1. (10-10)-oriented AsBi<sub>2</sub>Te surface (R-3m), thickness t = 6.5 Å: r2SCAN (remark: doubtful) DOS within ~0.2 eV of E<sub>F</sub> 0.425 states/eV per atom
2. (110)-oriented AlCoRhZn surface (F-43m), thickness t = 6.2 Å: r2SCAN (remark: doubtful) DOS within ~0.2 eV of E<sub>F</sub> 0.447 states/eV per atom, spin polarization ratio near the Fermi energy -14.56 %
3. Ta5Au (Cmmm), (100) surface, 3.4 Å film: r2SCAN+SOC (remark: doubtful) DOS within ~0.2 eV of E<sub>F</sub> 1.074 states/eV per atom
4. (110)-oriented Ag<sub>2</sub>BaY surface (P4/mmm), thickness t = 8.0 Å: r2SCAN DOS within ~0.2 eV of E<sub>F</sub> 1.006 states/eV per atom
5. Nb₃ReSe₈ (Cm), two-dimensional crystal, 2 layers: vdW-DF-cx DOS within ~0.2 eV of E<sub>F</sub> 0.573 states/eV per atom, highest spin magnetic moment among all atomic sites 0.018 μB
6. (100)-oriented Cu<sub>2</sub>Sr<sub>2</sub>Zn surface (Immm), thickness t = 8.5 Å: HISS DOS within ~0.2 eV of E<sub>F</sub> 0.517 states/eV per atom
7. (100)-oriented AlZn surface (P4/nmm), thickness t = 4.2 Å: optB88-vdW DOS within ~0.2 eV of E<sub>F</sub> 0.516 states/eV per atom
8. Mn2Fe3Co2, (110) film, about 11 Å thick (on the ordered crystal's own axes), with Pd for the outermost Co: PBEsol DOS within ~0.2 eV of E<sub>F</sub> 1.324 states/eV per atom, spin polarization ratio near the Fermi energy 0.19 %, highest spin magnetic moment among all atomic sites 2.644 μB